We ran r2SCAN+rVV10 on Nb3TeBr7 [P3m1] and found that its density is 5.34 g/cm³, its energy above competing phases is 6 meV/atom and its cohesive energy is 4.09 eV/atom.